Simulation summary

V6NiSn (Pm-3) was studied in SevenNet-l3i5 (machine-learned potential), where its volume equals 14.0 Å³ per atom. Within SCAN+rVV10, Mg3PtGa3Ge2 (P-62m, no. 189) is found to have a heat of formation of -0.45 eV atom⁻¹.